C<sub>21</sub>H<sub>15</sub>NS (P-1) was studied in r²SCAN+rVV10, where its electric field gradient V<sub>zz</sub> at N equals -7.19 ×10²¹ V/m², its EFG asymmetry (N) equals 0.39, its magnitude of the N quadrupole coupling constant equals 3.55 MHz, its highest N NQR frequency equals 3.01 MHz, its electric field gradient V<sub>zz</sub> at S equals 17.6 ×10²¹ V/m² and its EFG asymmetry (S) equals 0.91. RbYCu<sub>2</sub>Sb<sub>2</sub> (P-3m1) was studied in r²SCAN+rVV10, where its electric field gradient V<sub>zz</sub> at Cu equals 5.90 ×10²¹ V/m², its EFG asymmetry (Cu) equals 0.00, its magnitude of the Cu quadrupole coupling constant equals 31.4 MHz, its highest Cu NQR frequency equals 15.7 MHz, its electric field gradient V<sub>zz</sub> at Sb equals -8.47 ×10²¹ V/m² and its EFG asymmetry (Sb) equals 0.00. K<sub>2</sub>PbSnTe<sub>4</sub> (I-42m) was studied in r²SCAN+rVV10, where its electric field gradient V<sub>zz</sub> at K equals -1.16 ×10²¹ V/m², its EFG asymmetry (K) equals 0.62, its magnitude of the K quadrupole coupling constant equals 1.69 MHz, its highest K NQR frequency equals 0.900 MHz, its electric field gradient V<sub>zz</sub> at Pb equals -11.0 ×10²¹ V/m² and its EFG asymmetry (Pb) equals 0.00. Within r²SCAN+U, Rb<sub>2</sub>PuBr<sub>4</sub>Cl<sub>2</sub> (C2/m) is found to have an electric field gradient V<sub>zz</sub> at Rb of -1.28 ×10²¹ V/m², an EFG asymmetry (Rb) of 0.07, a magnitude of the Rb quadrupole coupling constant of 4.12 MHz, a highest Rb NQR frequency of 2.06 MHz, an electric field gradient V<sub>zz</sub> at Br of 11.0 ×10²¹ V/m² and an EFG asymmetry (Br) of 0.20. YFeF<sub>5</sub> (C2/c) was studied in r²SCAN+U, where its electric field gradient V<sub>zz</sub> at Y equals -4.84 ×10²¹ V/m², its EFG asymmetry (Y) equals 0.61, its electric field gradient V<sub>zz</sub> at Fe equals 14.8 ×10²¹ V/m² and its EFG asymmetry (Fe) equals 0.49. Within DFT-r2SCAN, Ti8AlSb2 (C2/m) is found to have an electric field gradient V<sub>zz</sub> at Al of -0.65 ×10²¹ V/m², an EFG asymmetry (Al) of 0.15, a magnitude of the Al quadrupole coupling constant of 2.29 MHz, a highest Al NQR frequency of 0.684 MHz, an electric field gradient V<sub>zz</sub> at Sb of 6.01 ×10²¹ V/m² and an EFG asymmetry (Sb) of 0.20. LaRh<sub>4</sub>Bi (F-43m) was studied in DFT-r2SCAN, where its electric field gradient V<sub>zz</sub> at La equals 0.00 ×10²¹ V/m², its electric field gradient V<sub>zz</sub> at Rh equals -5.07 ×10²¹ V/m², its EFG asymmetry (Rh) equals 0.00 and its electric field gradient V<sub>zz</sub> at Bi equals 0.00 ×10²¹ V/m². ZrTi<sub>2</sub>Ni<sub>3</sub>PdAs<sub>4</sub> (Pm) was studied in DFT-r2SCAN, where its electric field gradient V<sub>zz</sub> at Zr equals 4.81 ×10²¹ V/m², its EFG asymmetry (Zr) equals 0.99, its magnitude of the Zr quadrupole coupling constant equals 20.5 MHz and its highest Zr NQR frequency equals 5.42 MHz. Within r²SCAN+rVV10, NaSn<sub>2</sub>Sb<sub>2</sub> (R-3m) is found to have an electric field gradient V<sub>zz</sub> at Na of -0.02 ×10²¹ V/m², an electric field gradient V<sub>zz</sub> at Sn of -1.09 ×10²¹ V/m², an EFG asymmetry (Sn) of 0.00, an electric field gradient V<sub>zz</sub> at Sb of -6.65 ×10²¹ V/m², an EFG asymmetry (Sb) of 0.00 and a magnitude of the Sb quadrupole coupling constant of 87.3 MHz. Cd<sub>3</sub>Al<sub>2</sub>Si<sub>3</sub>O<sub>12</sub> garnet was studied in DFT-r2SCAN, where its electric field gradient V<sub>zz</sub> at Cd equals -8.03 ×10²¹ V/m², its EFG asymmetry (Cd) equals 0.09, its electric field gradient V<sub>zz</sub> at Al equals 0.99 ×10²¹ V/m², its EFG asymmetry (Al) equals 0.00, its magnitude of the Al quadrupole coupling constant equals 3.51 MHz and its highest Al NQR frequency equals 1.05 MHz. CsFeCl3·2H2O (Pcca) was studied in r²SCAN+U, where its electric field gradient V<sub>zz</sub> at O equals -13.8 ×10²¹ V/m², its EFG asymmetry (O) equals 0.72, its magnitude of the O quadrupole coupling constant equals 8.56 MHz and its highest O NQR frequency equals 2.37 MHz. CuAu (C2/m) was studied in DFT-r2SCAN, where its electric field gradient V<sub>zz</sub> at Cu equals 0.79 ×10²¹ V/m², its EFG asymmetry (Cu) equals 0.56, its magnitude of the Cu quadrupole coupling constant equals 4.20 MHz and its highest Cu NQR frequency equals 2.21 MHz. Within DFT-r2SCAN, BaCa<sub>2</sub>LaAu (P4/mmm) is found to have an electric field gradient V<sub>zz</sub> at Ba of 1.37 ×10²¹ V/m², an EFG asymmetry (Ba) of 0.00, a magnitude of the Ba quadrupole coupling constant of 7.81 MHz, a highest Ba NQR frequency of 3.91 MHz, an electric field gradient V<sub>zz</sub> at Ca of -5.04 ×10²¹ V/m² and an EFG asymmetry (Ca) of 0.09. Within DFT-r2SCAN, YAgCr<sub>2</sub>O<sub>8</sub> (I-4) is found to have an electric field gradient V<sub>zz</sub> at Ag of -1.66 ×10²¹ V/m², an EFG asymmetry (Ag) of 0.00, an electric field gradient V<sub>zz</sub> at Y of -4.27 ×10²¹ V/m² and an EFG asymmetry (Y) of 0.00. RbBa<sub>2</sub>Cr<sub>2</sub>F<sub>11</sub> (I4/mmm) was studied in r²SCAN+U, where its electric field gradient V<sub>zz</sub> at Rb equals -2.47 ×10²¹ V/m², its EFG asymmetry (Rb) equals 0.00, its magnitude of the Rb quadrupole coupling constant equals 7.97 MHz, its highest Rb NQR frequency equals 3.99 MHz, its electric field gradient V<sub>zz</sub> at Ba equals -2.84 ×10²¹ V/m² and its EFG asymmetry (Ba) equals 0.00. ScHf<sub>3</sub>Fe<sub>4</sub> (R-3m) was studied in DFT-r2SCAN, where its electric field gradient V<sub>zz</sub> at Sc equals 0.17 ×10²¹ V/m², its EFG asymmetry (Sc) equals 0.00, its magnitude of the Sc quadrupole coupling constant equals 0.878 MHz and its highest Sc NQR frequency equals 0.188 MHz. Within DFT-r2SCAN, La<sub>2</sub>Pd<sub>4</sub>ZnSn<sub>3</sub> (P-4m2) is found to have an electric field gradient V<sub>zz</sub> at La of -2.33 ×10²¹ V/m², an EFG asymmetry (La) of 0.34, a magnitude of the La quadrupole coupling constant of 11.6 MHz, a highest La NQR frequency of 2.45 MHz, an electric field gradient V<sub>zz</sub> at Zn of 4.04 ×10²¹ V/m² and an EFG asymmetry (Zn) of 0.00. CaRuRhB<sub>2</sub> (I-4m2) was studied in DFT-r2SCAN, where its electric field gradient V<sub>zz</sub> at Ca equals -4.19 ×10²¹ V/m², its EFG asymmetry (Ca) equals 0.00, its magnitude of the Ca quadrupole coupling constant equals 4.14 MHz, its highest Ca NQR frequency equals 0.886 MHz, its electric field gradient V<sub>zz</sub> at Ru equals 12.7 ×10²¹ V/m² and its EFG asymmetry (Ru) equals 0.00. Within r²SCAN+rVV10, Bi<sub>2</sub>SnTe<sub>4</sub> (Cmcm) is found to have an electric field gradient V<sub>zz</sub> at Bi of 3.28 ×10²¹ V/m², an EFG asymmetry (Bi) of 0.68, a magnitude of the Bi quadrupole coupling constant of 33.4 MHz, a highest Bi NQR frequency of 5.36 MHz, an electric field gradient V<sub>zz</sub> at Sn of 21.4 ×10²¹ V/m² and an EFG asymmetry (Sn) of 0.19. Within DFT-r2SCAN, Cs2RhU3O12 (R-3m) is found to have an electric field gradient V<sub>zz</sub> at Cs of 1.03 ×10²¹ V/m², an EFG asymmetry (Cs) of 0.08, a magnitude of the Cs quadrupole coupling constant of 0.085 MHz, a highest Cs NQR frequency of 0.018 MHz, an electric field gradient V<sub>zz</sub> at Rh of -16.0 ×10²¹ V/m² and an EFG asymmetry (Rh) of 0.03. Within DFT-r2SCAN, MoCoPt<sub>6</sub> (C2/m) is found to have an electric field gradient V<sub>zz</sub> at Mo of -1.58 ×10²¹ V/m², an EFG asymmetry (Mo) of 0.41, a magnitude of the Mo quadrupole coupling constant of 0.842 MHz, a highest Mo NQR frequency of 0.245 MHz, an electric field gradient V<sub>zz</sub> at Co of -3.37 ×10²¹ V/m² and an EFG asymmetry (Co) of 0.36. Within r²SCAN+U, V<sub>4</sub>OF<sub>11</sub> (P1) is found to have an electric field gradient V<sub>zz</sub> at O of -0.63 ×10²¹ V/m², an EFG asymmetry (O) of 0.46, a magnitude of the O quadrupole coupling constant of 0.391 MHz and a highest O NQR frequency of 0.113 MHz. BaPtP<sub>2</sub> (P2/m) was studied in DFT-r2SCAN, where its electric field gradient V<sub>zz</sub> at Ba equals -7.30 ×10²¹ V/m², its EFG asymmetry (Ba) equals 0.12, its magnitude of the Ba quadrupole coupling constant equals 41.7 MHz, its highest Ba NQR frequency equals 20.9 MHz, its electric field gradient V<sub>zz</sub> at P equals 7.34 ×10²¹ V/m² and its EFG asymmetry (P) equals 0.42. Within DFT-r2SCAN, Hf<sub>2</sub>CrAl<sub>3</sub> (P6<sub>3</sub>/mmc) is found to have an electric field gradient V<sub>zz</sub> at Hf of 2.87 ×10²¹ V/m², an EFG asymmetry (Hf) of 0.00, a magnitude of the Hf quadrupole coupling constant of 234 MHz, a highest Hf NQR frequency of 50.1 MHz, an electric field gradient V<sub>zz</sub> at Cr of 2.72 ×10²¹ V/m² and an EFG asymmetry (Cr) of 0.00.